DFT results

Ti-Ni compound TiNi4 [I4/m], (1 1 0)-oriented surface, 15.9 Å slab
functional: DFT (PBEsol)
DOS near EF (about ±0.2 eV): 1.194 states/eV per atom

Rh-Al compound RhAl2 [P-62m]
functional: DFT (r2SCAN)
DOS near EF (about ±0.2 eV): 0.263 states/eV per atom

Y-Zn-In compound Y2ZnIn [Fm-3m], (1 1 0)-oriented surface, 12.8 Å slab
functional: WC
remark: doubtful
DOS near EF (about ±0.2 eV): 1.029 states/eV per atom

calcium rhodium silicide CaRhSi [P4/nmm], (1 0 0)-oriented surface, 6.1 Å slab
functional: rev-vdW-DF2
remark: doubtful
DOS near EF (about ±0.2 eV): 0.670 states/eV per atom

Ti-Ni-Cu compound TiNi5Cu2 [I4/mmm]
functional: hybrid DFT (HSE06)
DOS near EF (about ±0.2 eV): 0.230 states/eV per atom

Fe-Co-Pt compound Fe5CoPt4 [Pmmm], (1 1 0)-oriented surface, 6.5 Å slab
functional: DFT (r2SCAN)
remark: doubtful: this method may have relaxed the cell to another structure than the given one
DOS near EF (about ±0.2 eV): 0.615 states/eV per atom
electron spin polarization in an energy window around EF: -59.67 %
highest spin moment of any atom: 3.471 Bohr magnetons

Nb-Mo compound NbMo8 [I4/mmm], (1 1 0)-oriented surface, 6.7 Å slab
functional: r²SCAN+D3(BJ)
DOS near EF (about ±0.2 eV): 0.956 states/eV per atom

Sr-Mg-Au compound Sr2MgAu, slab model of the (110) surface, thickness: approx. 8 Å, indexing: ordered cell, substitution: Cu for outermost Au
functional: DFT (LDA)
remark: doubtful
DOS near EF (about ±0.2 eV): 0.875 states/eV per atom

Sc-Ga compound Sc3Ga, slab model of the (10-10) surface, ≈11 Å thick, Sc → Ti substitution at the outermost Sc sites
functional: DFT (PBEsol)
remark: doubtful
DOS near EF (about ±0.2 eV): 1.292 states/eV per atom

barium magnesium germanide BaMg2Ge2 [I4/mmm]
functional: rVV10
DOS near EF (about ±0.2 eV): 0.367 states/eV per atom

Pt-Ni-Cu compound PtNi4Cu4 [I4/mmm], (1 0 0)-oriented surface, 7.6 Å slab
functional: HSE03
DOS near EF (about ±0.2 eV): 0.286 states/eV per atom
electron spin polarization in an energy window around EF: -5.37 %
highest spin moment of any atom: 1.038 Bohr magnetons

MoAs2 (molybdenum diarsenide) [C2/m]
functional: DFT (LDA)
DOS near EF (about ±0.2 eV): 0.372 states/eV per atom